{"compound": "NiFeIr2", "space_group": "I-4m2, no. 119", "method": "DFT (PBEsol)", "frequency of the lowest Γ-point optical mode (negative values denote imaginary frequencies) [cm⁻¹]": 132.8}
{"compound": "rhombohedral Bi", "system": "+1.6% (11-20) biaxial strain", "method": "PET-OMat-S (machine-learned potential)", "remark": "without LO-TO splitting", "highest phonon wavenumber at q = 0 (without LO–TO splitting) [cm⁻¹]": 89, "observed": "unstrained Bi (rhombohedral, R-3m): highest zone-centre phonon 90 cm⁻¹ (single crystal, 300 K, Raman scattering)"}
{"compound": "Zn3BeSeTe3", "space_group": "R3m, no. 160", "method": "HSE06 hybrid DFT", "computed smallest direct gap [eV]": 2.046}
{"compound": "GaAlY", "space_group": "P-6m2, no. 187", "system": "constrained to the YAlSi lattice", "method": "HISS", "N(E) within ~0.2 eV of E_F [states/eV per atom]": 0.358, "average Fermi velocity [10⁵ m/s]": 7.168}
{"compound": "InTaMg2", "space_group": "P4/mmm, no. 123", "method": "r²SCAN+SOC", "N(E) within ~0.2 eV of E_F [states/eV per atom]": 0.330, "average Fermi velocity [10⁵ m/s]": 5.087}
{"compound": "Sn2CdI6", "space_group": "C2/m, no. 12", "method": "rVV10", "average volume per atom [A^3/atom]": 39.9}
{"compound": "Li2BiSbTe4", "space_group": "P2/m", "method": "TASK", "remark": "doubtful", "electron effective mass m* [m_e]": 0.23}
{"compound": "AuTa", "space_group": "P4/mmm, no. 123", "system": "constrained to the TaPt lattice", "method": "HSE06 hybrid DFT", "N(E) within ~0.2 eV of E_F [states/eV per atom]": 0.504, "average Fermi velocity [10⁵ m/s]": 8.023}
{"compound": "ZnAuZr", "space_group": "P63/mmc, no. 194", "method": "HSEsol", "computed bandgap [eV]": 0.00}
{"compound": "VNa3S2Se2", "space_group": "Cmm2, no. 35", "method": "DFT (PBEsol)", "remark": "without LO-TO splitting", "highest phonon wavenumber at q = 0 (without LO–TO splitting) [cm⁻¹]": 482}
{"compound": "EuAgSF", "space_group": "P4/nmm", "method": "HSE06 hybrid DFT", "remark": "doubtful", "computed bandgap [eV]": 1.12}
{"compound": "antiperovskite Mg3NBi", "system": "pressurized to 15 GPa", "method": "r2SCAN meta-GGA", "remark": "without LO-TO splitting", "highest phonon wavenumber at q = 0 (without LO–TO splitting) [cm⁻¹]": 566}